First-principles data

Within r2SCAN meta-GGA, δ-WN (space group P-6m2) is found to have a lattice parameter along the a axis of 2.850 angstrom and a unit-cell edge length c of 2.894 angstrom. Measurements on it find a = 2.893, c = 2.826 Å (hexagonal, WC type (Bh), possibly oxygen-containing).